{"formula": "CaCoH3", "sg": "Pm-3m", "case": "(110) surface", "xc": "r2SCAN", "γ_surf [J/m2]": 1.2}
{"formula": "Au2Ir2Te5", "sg": "R-3m", "xc": "r²SCAN+rVV10", "ρ [g/cc]": 11.21, "signed distance to the hull of all other phases (positive above) [meV atom⁻¹]": 150, "crystal binding energy relative to isolated atoms [eV atom⁻¹]": 4.03, "D(E_F) [per eV per atom]": 0.47}
{"formula": "Mn2ZnGa intermetallic", "sg": "I4/mmm, #139", "xc": "r2SCAN", "ρ [g/cc]": 7.24, "signed distance to the hull of all other phases (positive above) [meV atom⁻¹]": 13, "D(E_F) [per eV per atom]": 0.46}
{"formula": "RaAg2Au4 intermetallic", "sg": "Pmn2_1, #31", "xc": "r2SCAN", "formation energy [eV atom⁻¹]": -0.3}
{"formula": "manganese beryllium aluminum boride MnBe3AlB", "sg": "R3m, #160", "xc": "r2SCAN", "formation energy [eV atom⁻¹]": -0.1}
{"formula": "lanthanum lutetium copper oxide LaLuCu2O6", "sg": "Pmn2_1, #31", "xc": "r²SCAN+U", "cell volume per atom [Å3/atom]": 12}
{"formula": "cadmium manganese uranium oxide CdMn2UO6", "sg": "R3, #146", "xc": "r²SCAN+U", "modulus of elasticity in shear [GPa]": 38, "modulus of elasticity [GPa]": 103}
{"formula": "TiTaOs8 intermetallic", "sg": "Pm, #6", "xc": "r2SCAN", "formation energy [eV atom⁻¹]": -0.1}
{"formula": "potassium barium nickel oxide KBa5Ni6O18", "sg": "P-62m, #189", "xc": "r2SCAN", "cell volume per atom [Å3/atom]": 13}
{"formula": "Mg2TaN3", "sg": "Immm", "xc": "B3LYP", "calculated E_g^dir [eV]": 2.35, "ρ [g/cc]": 7.19}
{"formula": "cobalt ruthenium tungsten telluride CoRuWTe6", "sg": "P-1, #2", "xc": "r²SCAN+rVV10", "remark": "the magnetic order is undecided", "net magnetization [Bohr magnetons per atom]": 0.1}
{"formula": "(001)-oriented In2 Se4 Te1 Tl4 surface", "sg": "Cmc2_1, #36", "xc": "r²SCAN+rVV10", "γ_surf [J/m2]": 0.3}
{"formula": "strontium scandium indium antimonide Sr3ScInSb4", "sg": "Pmn2_1, #31", "xc": "r2SCAN", "ρ [g/cc]": 4.76, "signed distance to the hull of all other phases (positive above) [meV atom⁻¹]": 47, "crystal binding energy relative to isolated atoms [eV atom⁻¹]": 3.48}
{"formula": "NiAs-type CrTe", "sg": "P63/mmc", "case": "(10-12) surface", "xc": "r2SCAN", "work function φ [eV]": 4.3}
{"formula": "nickel iron fluoride NiFe2F8", "sg": "C2, #5", "xc": "r²SCAN+U", "cell volume per atom [Å3/atom]": 14}
{"formula": "orthorhombic Al2W3O12", "observed": "density = 5080 kg/m³, or 5.08 g/cm³", "xc": "r²SCAN+U", "ρ [g/cc]": 5.05, "signed distance to the hull of all other phases (positive above) [meV atom⁻¹]": 20}